Computed values

When In<sub>4</sub>AlSb<sub>2</sub>As<sub>3</sub> (C2) is calculated with PET-MAD-S 1.6 (machine-learned potential), the energy of formation is -0.33 eV/atom.